DFT results

Compound  Space group  System  Functional  Remark  Result
GaAl2PAs2  Immm, orthorhombic  -  DFT-PBEsol  -  lowest optical phonon at the zone centre (negative if imaginary) 81.30 cm⁻¹
NaBC  P63/mmc, hexagonal  +3% biaxial strain in the (0001) plane  DFT-PBEsol  doubtful  static dielectric constant 12.6
HgMn3STe3  C2, monoclinic  -  DFT-PBEsol  -  volume 27.5 Å³ per atom
Cs4Au3Ag  Pmm2, orthorhombic  -  SCAN+rVV10  doubtful: it includes the strain energy of another functional's geometry  formation energy -0.29 eV per atom